Computed values

(001) face of monoclinic HfO$_2$, reconstructed while bare and then modified by replacing O with 2 F at 5.7 per nm², recoil ejection of HfF4 from the surface, collective kick of the HfF$_4$ unit (shared ligands in) along the surface normal, outward, 3 Hf–O and 3 F–Hf bonds to the surface, Hf at −1.69 Å relative to the highest atom, 1.06 nm² cell, 0 K by RPBE on r²SCAN geometries (remark: not checked against measurements) => frozen-atom removal energy (to take neutral HfF4 far away with every atom frozen) 7.81 eV
rearranged form of α-cristobalite SiO2(101) with NH2, recoil ejection of Si(NH2) from the surface, T = 0 K, supercell area 1.63 nm², one trajectory following a 25.7 eV outward normal recoil of the whole Si(NH$_2$) species, with its Si atom 2.35 Å deeper than the topmost atom and 3 Si–O bonds to the surface by r²SCAN molecular dynamics => magnetic moment within the Si(NH2)'s atomic spheres (at 5.1 fs) 0.00 μB, magnetic moment within the Si(NH2)'s atomic spheres (at 10.35 fs) 0.00 μB, magnetic moment within the Si(NH2)'s atomic spheres (at 16.9 fs) 0.27 μB, magnetic moment within the Si(NH2)'s atomic spheres (at 24.75 fs) 0.23 μB, magnetic moment within the Si(NH2)'s atomic spheres (at 33.48 fs) 0.08 μB, magnetic moment within the Si(NH2)'s atomic spheres (at 43.61 fs) 0.00 μB
Si(111) with one Cl on each top Si atom, etch step (*Si)3SiCl + Br2(g) → (*Si)2SiBrCl + *SiBr (Br2 breaking the Si-Si back bond), 1.15 nm² surface cell by RPBE//r²SCAN+rVV10 (remark: not checked against measurements; a ligand bridges two atoms, which the equation doesn't show; other bonds change too) => reaction energy (from the separated reactants to the product) 4.34 eV
reaction Ru(CH3)Cp(CO)2* → Ru(cyclo[CCHCHCHCH])(CH3)(CO)2* + H* on Ru(0001) precovered with 1.9 (Cp) per nm², surface cell area 1.59 nm² by harmonic transition-state theory on rev-vdW-DF2 (remark: this method missed its lab check on clean surfaces' barriers; may be too fast, as any rise to the separated fragments isn't counted) => log10 of the forward rate constant in s⁻¹ (200 °C) 10.9, log10 of the forward rate constant in s⁻¹ (300 °C) 11.2, log10 of the forward rate constant in s⁻¹ (400 °C) 11.5, log10 of the reaction probability per collision from the gas (300 °C, if the layer doesn't block it) 0.0
N2H4 adsorbed on Mo(110) precovered with 1.1 PhMe per nm², surface cell area 1.75 nm² by optB88-vdW//rev-vdW-DF2 (remark: the same calculation in rev-vdW-DF2 missed its lab check on clean surfaces; the clean surface's cell may differ in width) => change in adsorption energy from the clean surface (positive if weaker) 0.20 eV
ZrB$_2$ (P6/mmm), (10$\bar{1}$1) cleavage, AlB$_2$ prototype, cleavage between planes spaced 1.45 Å, both surfaces ending in B by r²SCAN+rVV10 on r²SCAN geometries (remark: not checked against measurements) => relaxed work of separation (both faces together, in the 1×1 cell) 6.44 J/m², rigid work of separation (both faces together, unrelaxed) 6.89 J/m², peak traction (in rigid separation, estimated at r2SCAN's peak opening) 49.0 GPa
clean (100) surface of tungsten, one impact of a neutral 25 eV He atom, normal incidence, aim line 1.16 Å off one topmost W and 1.63 Å off a second topmost W, 0 K by r²SCAN+rVV10 on r²SCAN geometries (remark: not checked against measurements; a longer run might end differently; one trajectory, not a mean) => lasting energy change (of the relaxed slab holding the He and whatever left it, at rest, over the untouched slab and the free projectile) 5.71 eV
Mg at the Σ3 (111)[1-10] symmetric tilt grain boundary (coherent twin) in fcc Ir, substituting for Ir, 1.3 solute atoms per nm² by r²SCAN + Landauer transport (remark: this method missed its lab check on pure metals' clean boundaries; may not be converged) => specific resistance added to the clean boundary's 0.114 fΩ m², specific resistance 0.212 fΩ m², mean electron reflection probability 28.6 %, Landauer conductance per area 1.350 ×10¹⁵ S/m²